Computed values

Within r2SCAN+rVV10, the scandium germanide Sc₅Ge₃ in No. 193 (spin-paired calculation) is found to have a density ρ of 4.61 g/cm^3, a cohesive energy of 5.10 eV per atom and an electronic DOS g(E_F) of 0.54 per eV per atom.
ZrSn₂ intermetallic in No. 70 was studied in r2SCAN, where its density ρ equals 7.98 g/cm^3, its decomposition energy ΔE_d (compound minus competing phases) equals -45 meV/atom, its cohesive energy equals 4.51 eV per atom and its electronic DOS g(E_F) equals 0.34 per eV per atom.
O₄₈Si₁₆W₇Zr in No. 5 was studied in r2SCAN+U, where its density ρ equals 4.82 g/cm^3 and its decomposition energy ΔE_d (compound minus competing phases) equals 82 meV/atom.
In the lab, CdTe (F-43m) shows a density of 5.87 g/cm³ (zincblende) and a cohesive energy of 2.08 eV per atom (zincblende). Within r2SCAN, sphalerite-type cadmium telluride is found to have a density ρ of 5.65 g/cm^3, a decomposition energy ΔE_d (compound minus competing phases) of -333 meV/atom and a cohesive energy of 2.24 eV per atom.